ordered Mg₀.₆Zn₀.₄O (R3̄m), at 4 GPa
functional: PBE
relative change in volume ΔV/V0: -2.417 %

hexagonal-diamond Ge, at 4.5 GPa
functional: PBEsol
relative change in volume ΔV/V0: -5.713 %

WHf2SiO8 (P3m1), at 4 GPa
functional: PBEsol
relative change in volume ΔV/V0: -3.908 %

Pb₃Ge₂Se₅ (R3̄m), at 2 GPa
functional: PBEsol
relative change in volume ΔV/V0: -3.191 %

Sb2RuCoO6 (P4mm), at 4 GPa
functional: rev-vdW-DF2
relative change in volume ΔV/V0: -9.989 %

Au₃Sn intermetallic (P6̄m2), at 7.5 GPa
functional: LDA
relative change in volume ΔV/V0: -4.835 %

yttrium aluminum oxide YAlO₃ (R32), at 6 GPa
functional: PBEsol
relative change in volume ΔV/V0: -3.114 %

Sr2HfSnO6 (P4/m), at 8 GPa
functional: PBEsol
relative change in volume ΔV/V0: -4.486 %

cesium thallium niobium oxide CsTlNb₂O₇ (P4/mmm), at 2 GPa
functional: PBEsol
relative change in volume ΔV/V0: -2.587 %

PdCoNi₆ intermetallic (R3̄m), at 10 GPa
functional: PBEsol
relative change in volume ΔV/V0: -4.109 %

YVO₂Se₂ (P4̄m2), at 6 GPa
functional: PBE
relative change in volume ΔV/V0: -12.20 %

Fe₂PBr (R3̄m), at 3 GPa
functional: PBEsol
relative change in volume ΔV/V0: -2.418 %

ordered Ga₀.₅Al₀.₅Sb (P4̄m2), at 4 GPa
functional: PBE
relative change in volume ΔV/V0: -6.912 %

In₃Ga₂BN₆ (P3m1), at 5 GPa
functional: PBE
relative change in volume ΔV/V0: -3.217 %

copper indium oxide CuInO₂ (P4mm), at 4 GPa
functional: PBE
relative change in volume ΔV/V0: -8.675 %

Ba3SnTi2O9 (P4/mmm), at 4 GPa
functional: PBE
relative change in volume ΔV/V0: -2.434 %